strontium hafnium oxide (space group P4/mbm) / DFT-PBEsol / onset of strong absorption (10 per μm): 4.565 eV / reflectance at 589 nm: 13.98 % / refractive index at 589 nm: 2.195 / extinction coefficient at 589 nm: 0.000 / refractive index at 193 nm: 2.674 / extinction coefficient at 193 nm: 1.016
TiMo2NbC4 (space group C2/m) / hybrid DFT (HSE06) / theoretical band gap: 0.00 eV
NbRuRhAl, (110) thin film, approximately 8 Å thick, with Ti on the outermost Al sites / DFT (r2SCAN) / density of states within about 0.2 eV of the Fermi level: 0.745 states/eV per atom
ordered Hf1.25Zr0.75N2O (space group Imm2) / MACE-MPA-0+D3(BJ) (machine-learned potential) / bulk modulus: 132 GPa
V4MoMn5(110) surface (space group P4/mmm), slab thickness = 8.1 Å / HISS / density of states within about 0.2 eV of the Fermi level: 0.413 states/eV per atom
RhCu5(10-10) surface (space group R32), slab thickness = 6.4 Å / DFT-PBEsol / theoretical band gap: 0.00 eV
SnSi5CGe5 (space group Pmm2), C_Sn⁰, 48-atom supercell, elemental reference states / DFT-PBEsol / defect formation energy: 1.41 eV
C40 TiSi2 (space group P6222), Cd substituting for Si, 5.56% Cd / r²SCAN+SOC / density of states within about 0.4 eV of the Fermi level: 0.467 states/eV per atom
Y2O3 (space group R-3c) / hybrid DFT (HSE06) / theoretical band gap: 6.10 eV; vs measured: Y2O3 (cubic, Ia-3): band gap 5.6 eV
AgAl4 (space group C2/m), Ge_Al, 1 out of 24 / DFT-PBEsol / density of states within about 0.4 eV of the Fermi level: 0.367 states/eV per atom
LaYPd6 (space group P4/mmm), Ta_Y, 1 out of 4 / DFT (r2SCAN) / lattice constant a: 4.126 Å / lattice constant c: 8.270 Å / mean distance from the doped site to its 12 nearest neighbours: 2.803 Å / change in volume per atom: -1.576 %
ThS2 (space group Fm-3m), neutral S vacancy, 48-atom cell, S-rich / hybrid DFT (HSE06) (remark: doubtful: it includes the strain energy of another functional's geometry) / defect formation energy: 4.40 eV
ordered In0.5Ga0.5N (space group Cc), V_Ga⁰ (site 2 of 2), periodic cell with 32 atoms / DFT-PBEsol / net spin moment of the cell: 2.945 μB / largest spin moment on one atom: 0.512 μB
NaLaFeWO6 (space group P2_1), Zr_La, 1 out of 4 / DFT (r2SCAN) / substitution energy: 1.76 eV
IrIn2(101) surface (space group I4/mcm), slab thickness = 8.5 Å / PET-OMat-S (machine-learned potential) / surface energy: 0.68 J/m2
PbSn3Se4 (space group Cmmm) / DFT (r2SCAN) / volume: 27.8 Å³/atom
ordered In0.75Ga0.25Sb (space group Amm2) / PET-MAD-S 1.6 (machine-learned potential) / transverse speed of sound in a polycrystal: 1.663 km/s / elastic Debye temperature: 169.5 K
Co3Ni5Cu2 (space group P3m1) / hybrid DFT (HSE06) (remark: doubtful: the cell isn't fully relaxed) / density of states within about 0.4 eV of the Fermi level: 0.401 states/eV per atom / spin polarisation near the Fermi level: -44.49 % / largest spin moment on one atom: 2.140 μB
TiP2O6F2 (space group P-3m1), 2D slab, N = 2 layers / rVV10 / hole mass (harmonic mean over directions): 1.339 m_e
β-CsBiS2 (space group P21/c), neutral S vacancy (6-fold site), 32-atom cell, from the pure elements / DFT-PBEsol / defect formation energy: 1.56 eV
BaPtZn(11-20) surface (space group P-6m2), slab thickness = 13.2 Å / HISS (remark: doubtful) / work function: 2.77 eV
orthorhombic lanthanum yttriate (space group Pnma) / DFT (r2SCAN) / energy of formation: -3.77 eV/atom
PtCoGe (space group P3m1), V_Co⁰ (14-fold site), periodic cell with 36 atoms / PBEsol+DMFT / largest lasting moment of a d shell in the paramagnet: 0.439 μB / largest instantaneous moment of a d shell: 1.481 μB
Ba2AuCu(010) surface (space group Amm2), slab thickness = 4.5 Å / DFT-PBEsol (remark: doubtful) / density of states within about 0.2 eV of the Fermi level: 0.678 states/eV per atom